Computed values

With PBEsol+D3, we obtain for Mg4SeTe3 in R3m a computed E$_{g}$ of 2.06 eV.
With optB88-vdW, we obtain for SnHgSeTe in P-6m2 a DOS near E$_{F}$ (about ±0.2 eV) of 0.153 states/eV per atom.
Calculations on Rb$_{4}$HClBr$_{2}$ in P2/m, monoclinic with GGA-PBEsol yield a computed E$_{g}$ of 3.49 eV.
With r2SCAN+rVV10, we obtain for NbRuSi in P$\bar{6}$m2, hexagonal (+1% biaxial strain parallel to (10$\bar{1}$0)) a DOS near E$_{F}$ (about ±0.2 eV) of 0.502 states/eV per atom, an average electron speed at the Fermi level of 5.548 10⁵ m/s, an E$_{strain}$ of 3.550 meV/atom and a mean biaxial stress (tension positive) of 3.736 GPa.
With r²SCAN, we obtain for LiMn$_{3}$S$_{4}$F$_{2}$ in P$\bar{3}$m1, trigonal (ε_[11$\bar{2}$0] = +1%, uniaxial) a net spin moment of 1.20 Bohr magnetons per atom.
Calculations on Ni4InSb in C2/m with HSE yield a K$_{0}$ of 153 GPa.
Calculations on Co3RhSi8 in Pm-3m with MS-B86bl yield a cell volume per atom of 13.2 Å3/atom.
With SCAN, we obtain for H$_{5}$NBr$_{2}$ in Imm2, orthorhombic (at 2 GPa) a computed E$_{g}$ of 5.25 eV.